Calculated properties

* cubic IrZrScMg [F-43m]: r²SCAN calculated HOMO-LUMO gap 0.000 eV
* tetragonal Sr2Sb2Te(101) slab [I4/mmm], slab thickness = 16.6 Å: PBEsol+D3(BJ) work function φ 2.75 eV